Calculations on SnIn2ZnN4 (I-4) with LDA yield a volume per atom of 14.1 Å³ per atom.